First-principles data

At the r²SCAN level, the (010) face of AgPtAsS2 (Cmc21) (outermost layer Ag, subsurface S, from the bulk band edges) shows a conduction band minimum below the vacuum level of 4.2 eV.
At the r²SCAN+rVV10 level, the (11-20) face of γ-In2Se3 (P61) (outermost layer Se, subsurface Se and In6Se6) shows a surface formation energy of 0.5 J/m2.
At the r²SCAN+U+rVV10 level, the (21-30) face of RbNiBr3 (P63/mmc) (outermost layer half a layer of Ni, subsurface 2 Br) shows a Ni magnetic moment (topmost sites, within atomic spheres) of 1.61 Bohr magnetons.
At the r²SCAN+rVV10 on a learned potential's paths level, indium diffusing interstitially in EuIn2P2 (P63/mmc) (path: the easiest that leads in all three directions) shows an activation energy for migration in all three dimensions of 3.10 eV.
According to r²SCAN, the (011) face of Ba3SrMo4O16 (P1) (outermost layer 2 O, subsurface 2 O and BaSrMo2 and, on the other side, outermost layer 2 O, subsurface 2 O and Ba2Mo2) has an average surface formation energy of 0.44 J/m2 and a tensile surface stress averaged over both faces and all in-plane directions of 0.8 N/m.
At the r²SCAN level, the (10-10) face of HfCuGa (P63/mmc) (outermost layer CuGa, subsurface 2 Hf) shows a work function of 5.0 eV.
At the r²SCAN+rVV10 level, Tl2TeF (C2/m) shows a distance to the convex hull of 59 meV per atom, an E_coh of 3.05 eV/atom, a ρ_calc of 7.98 g/cm^3 and a ΔH_f (incl. SOC) of -0.951 eV/atom.
According to r²SCAN, the (01-12) face of CaIn2HfO6 (R3) (outermost layer O, subsurface O and 2 In, from the bulk band edges) has a VBM depth below vacuum of 6.6 eV.
According to r²SCAN, a gallium substitutional on silicon (Ga_{Si}) in 4H-SiC (P63mc) has an ε(0/-) − E_v of 0.11 eV. Measurements on SiC (4H, P63mc) find a defect level above the valence band of 0.27 eV (for Ga, acceptor).
At the HSE06 level, Sn on Cd's site in chalcopyrite CdSnAs2 (I-42d) (remark: further charges may be stable) shows an ε(2+/+) − E_v of 0.27 eV, an E_c − ε(2+/+) of 0.01 eV, an ε(+/0) − E_v of 0.28 eV and an E_c − ε(+/0) of 0.00 eV.
At the r²SCAN level, a neutral W vacancy in La2W3O12 (C2/c) (site 4e at 0 0.88 0.25, W-rich) shows an energy of formation of 12.1 eV.
According to r²SCAN with HSE06 band edges, Ga on Zn's site in spinel ZnGa2O4 (Fd-3m) (in the growth that favours it most) has an E_f(q = +1, E_F = E_VBM) of -3.74 eV and an E_f(q = 0, E_F = E_VBM) of 0.63 eV.
According to r²SCAN+rVV10, In2NpBr4F2 (C2/m) has a distance to the convex hull of 176 meV per atom, an E_coh of 3.83 eV/atom, a ρ_calc of 5.38 g/cm^3 and a ΔH_f (incl. SOC) of -1.832 eV/atom.
At the r²SCAN level, the (001) face of ReAl6 (Cmcm) (outermost layer 2 Al, subsurface Al and, on the other side, outermost layer Al, subsurface ReAl2) shows an average surface formation energy of 1.56 J/m2 and a tensile surface stress averaged over both faces and all in-plane directions of 1.1 N/m.
At the r²SCAN+rVV10 with HSE06 band edges level, a selenium substitutional on chlorine (Se_{Cl}) in C7H6Cl2N4 (P21/c) (atomic position 4e: 0.39, 0.1, 0.78) shows a no. of unpaired e⁻ (charge +1) of 0.00, a no. of unpaired e⁻ (charge 0) of 1 and a no. of unpaired e⁻ (charge -1) of 0.00.
According to r²SCAN, the (100) face of Y6P2TeSe3 (C2/m) (outermost layer Y, subsurface TeSe) has a work function of 2.7 eV.
At the HSE06 level, a magnesium substitutional on lanthanum (Mg_{La}) in La2SiO4Se (Pbcm) (crystallographic site 4d, (x, y, z) = (0.38, 0.54, 0.25)) (remark: further charges may be stable) shows an ε(+/-) − E_v of 0.81 eV and an E_c − ε(+/-) of 2.94 eV.
According to HSE06, the complex formed by a beryllium substitutional on aluminum and a calcium substitutional on aluminum (Be_{Al}–Ca_{Al}) in 2H-AlN (remark: the host may rearrange around Be_Al–Ca_Al(+1)) has an association energy ((Be_{Al}–Ca_{Al}) (q = +1) from Be_{Al} (q = 0) + Ca_{Al} (q = +1), positive = bound) of 0.93 eV.
At the r²SCAN+rVV10 level, the (10-11) face of Y2BiSb (R-3m) (outermost layer half a layer of Sb, subsurface Y) shows a work function of 4.5 eV.
According to r²SCAN+rVV10, AcSAt (R-3m) has an E_exf of 11.9 meV/Å², a per-atom exfoliation energy of 41 meV per atom and a depth of the monolayer valence band maximum below the vacuum level of 6.47 eV.
According to r²SCAN+rVV10 with HSE06 band edges, a barium substitutional on cesium (Ba_{Cs}) in Cs2Ac2ZrSe6 (C2/m) (growth conditions giving the lowest defect formation energy) (remark: further charges may be stable) has an E_f(q = +1, E_F = E_VBM) of -0.93 eV and an E_f(q = 0, E_F = E_VBM) of 1.41 eV.
According to r²SCAN with HSE06 band edges, a sodium substitutional on titanium (Na_{Ti}) in rutile TiO2 (P42/mnm) (growth conditions giving the lowest defect formation energy) (remark: further charges may be stable) has a formation energy (E_F = E_g/2) of 1.92 eV.
At the HSE06 level, a zinc-on-selenium antisite defect (Zn_{Se}) in MgZnSe2 (P-4m2) (remark: further charges may be stable) shows an ε(4+/2+) − E_v of 0.33 eV, an E_c − ε(4+/2+) of 2.61 eV, an ε(2+/+) − E_v of 1.65 eV, an E_c − ε(2+/+) of 1.29 eV, an ε(+/0) − E_v of 1.90 eV and an E_c − ε(+/0) of 1.04 eV.
According to r²SCAN, a neutral missing barium atom (v_{Ba}) in tetragonal Ba2YCu3O6 (Ba-rich conditions) has an energy of formation of 6.5 eV.